Simulation summary

formula	case	theory	remark	solution energy at the easiest hop's saddle (against bulk Sn) [eV]
added Sn atom in a-Ni55W45	inserted into the largest voids, then relaxed, average over sites	r2SCAN	not checked against measurements; a learned potential made the glass; other atoms move most in some hops	2.63